First-principles data

Cu4CrTe3Se [#8] was studied in DFT (PBEsol), where its average distance from the Cr site to its 10 nearest neighbors equals 2.728 angstrom.